First-principles data

formula & space group & case & method & remark & integrated spin magnetization in the atom's Voronoi volume [electrons] & atomic s spin population ρ$_{s}$ (PAW sphere) [electrons] & site-projected net spin of p character (PAW sphere) [electrons] \\
\hline
diamond cubic Si & Fd-3m & Ge on Si's site next to a vacancy of Si, charge +1, spin 1/2, about Cs symmetry, nucleus: Si with 3 Si at 2.34 to 2.37 Å and 1 Ge at 2.40 Å, 5.99 Å from the atom with the most spin & hybrid DFT (HSE06) & sensitive to the k-mesh & 0.028 & 0.002 & 0.011 \\